First-principles data

Task: estimate the PBEsol result for cubic Mn$_3$Ga (Fm$\bar{3}$m) (remark: not the ground state).
Answer: near-Fermi-level density of states (DOS, window half-width ≈ 0.2 eV) 1.345 states/eV per atom, Fermi velocity averaged over the Fermi surface 1.520 10⁵ m/s, spin polarization ratio near the Fermi energy 28.74 % and largest atomic spin magnetic moment 1.172 μ_B
Measurements on Mn3Ga (D0_22, I4/mmm) find an ordered moment of 3.29 μB (for Mn, 2b site, total magnitude, tilted 21 deg from c-axis, neutron diffraction).